First-principles data

[r²SCAN+rVV10] CaS4Sn2Sr (P2/m, monoclinic): elastic constant (C44) = 47.3 GPa, elastic constant (C55) = 47.5 GPa, elastic constant (C66) = 33.9 GPa, elastic constant (C15) = -17.4 GPa, elastic constant (C25) = 17.6 GPa, elastic constant (C35) = 0.0 GPa
[r2SCAN] Cu3O14P4 (P-1, triclinic): elastic constant (C45) = 5.2 GPa, elastic constant (C46) = -20.7 GPa, elastic constant (C56) = 5.1 GPa
[r²SCAN+U] La2CoTiO6 (P21/c): elastic constant (C46) = -0.7 GPa
[r2SCAN] AgS4SnY (Imma, orthorhombic): elastic constant (C11) = 99.7 GPa, elastic constant (C12) = 36.1 GPa, elastic constant (C13) = 53.9 GPa, elastic constant (C22) = 97.8 GPa, elastic constant (C23) = 54.6 GPa, elastic constant (C33) = 80.7 GPa
[r2SCAN] Al5Ga2Sc4 (P2/m, monoclinic): elastic constant (C44) = 80.1 GPa, elastic constant (C55) = 51.4 GPa, elastic constant (C66) = 77.8 GPa, elastic constant (C15) = -4.3 GPa, elastic constant (C25) = 2.2 GPa, elastic constant (C35) = 5.4 GPa
[r2SCAN] CoTiZn (Cmcm, orthorhombic): elastic constant (C11) = 226 GPa, elastic constant (C12) = 125 GPa, elastic constant (C13) = 80.1 GPa, elastic constant (C22) = 209 GPa, elastic constant (C23) = 115 GPa, elastic constant (C33) = 210 GPa
[r2SCAN] O3PbRb2 (Cmc21, orthorhombic): elastic constant (C11) = 69.9 GPa, elastic constant (C12) = 32.9 GPa, elastic constant (C13) = 13.4 GPa, elastic constant (C22) = 62.0 GPa, elastic constant (C23) = 31.3 GPa, elastic constant (C33) = 109 GPa
[r2SCAN] Ni2RuSc8 (C2/m, monoclinic): elastic constant (C11) = 117 GPa, elastic constant (C12) = 63.7 GPa, elastic constant (C13) = 63.9 GPa, elastic constant (C22) = 126 GPa, elastic constant (C23) = 61.5 GPa, elastic constant (C33) = 129 GPa